Computed values

At the rev-vdW-DF2 level, SiI* + * → I* + Si* on Mo(321), with * a surface site (remark: not checked against measurements) shows a ΔE<sub>r</sub> (each adsorbed species calculated separately) of -2.27 eV.